| compound | symmetry | case | functional | remark | result | measured |
|---|---|---|---|---|---|---|
| trigonal Ti2Sn2PtS10 | P-3m1 | lattice parameters set to Zr2Sn2PtS10 values | LAK | - | calculated direct gap Eg,dir 0.626 eV | - |
| rhombohedral NaSc2BiO6 | R3 | at 8 gigapascals | HSE06 hybrid DFT | - | lowest zone-centre optic mode frequency (negative when imaginary) 163.1 cm-1 | - |
| monoclinic Sr2Ag3In | Cm | at 2 gigapascals | r2SCAN meta-GGA | without LO-TO splitting | ω_max(Γ) 150 cm-1 | - |
| Cu4Ni2Sn3Sb3 | R32 | - | MGGAC | - | average DOS within approximately ±0.4 eV of the Fermi level 0.377 states/eV per atom | - |
| orthorhombic K4Br2IClF4 | Amm2 | - | HSE06 hybrid DFT | - | calculated direct gap Eg,dir 3.282 eV; hole conductivity effective mass (directional harmonic mean) 1.771 m_0 | - |
| kawazulite (Te2Bi2Se) | - | - | rev-vdW-DF2 | doubtful: the gap is so narrow that the bands may be crossed or inverted | calculated bandgap 0.10 eV | band gap 0.3 eV |
| tetragonal MgAuP | P4/nmm | - | GGA-PBEsol | - | lowest zone-centre optic mode frequency (negative when imaginary) -105.7 cm-1 | - |
| monoclinic PbCl4 (lead tetrachloride) | C2/c | at 4.5 gigapascals | PBEsol+D3(BJ) | - | calculated bandgap 0.67 eV | - |
| Ta2O5 | Pmmn | +1.6% biaxial strain in the (100) plane, other dimensions held | DD-r2SCANH | - | calculated bandgap 4.76 eV | unstrained Ta2O5 (phase not stated): band gap 4.0 eV |
| trigonal RbNaZn2As2 | P-3m1 | lattice parameters set to RbNaZn2P2 values | HSE06 hybrid DFT | - | calculated bandgap 1.29 eV | - |
| orthorhombic Mg3Hf2ZrPd6 | Immm | - | r2SCAN meta-GGA | - | lowest zone-centre optic mode frequency (negative when imaginary) 52.27 cm-1 | - |
| tetragonal TiSiO4 (titanium orthosilicate) | I-4 | - | DFT-LDA | doubtful | hole conductivity effective mass (directional harmonic mean) 1.595 m_0 | - |